## Ga6PSb5 [P3m1]
r²SCAN results
remark: metallic, and in good metals electrons carry most of the heat; the lattice part leaves out scattering by electrons, so may be too high
wavenumber of the lowest-lying optical phonon at the Brillouin zone centre (negative if imaginary): 31.55 cm⁻¹
average lattice thermal conductivity at 300 K: 17.16 W m-1 K-1
in-plane (⊥ c) lattice thermal conductivity at 300 K: 19.16 W m-1 K-1
average κ_L at 300 K (isotopically pure): 17.51 W m-1 K-1

## Sr2Ag2SeTeF2 [P4mm]
HSE results
cell volume per atom: 21.6 A^3/atom

## Pb₃HgS₃Se [#47]
HSE results
remark: without LO-TO splitting
top zone-centre optical mode: 202 cm⁻¹

## Sn₂InAg [#123], sheared by +4.5% between the [100] and [001] axes
PET-OMat-S (machine-learned potential) results
remark: without LO-TO splitting
top zone-centre optical mode: 114 cm⁻¹